DFT results

Cr8IrC7 (space group P-6m2) by DFT (PBEsol) → density 8.31 g/cm³, energy above competing phases 32 meV/atom, states at Fermi level 0.34 per eV per atom
FeNb2O7 (space group Cmmm) by r²SCAN+U+rVV10 → net magnetic moment 0.00 μB per atom
CaMo2O4 (space group Fd-3m) by r²SCAN+U → volume 13.7 Å³ per atom
LiMgH3 (space group R3c), (10-14) facet by DFT (r2SCAN) → surface energy 0.73 J/m²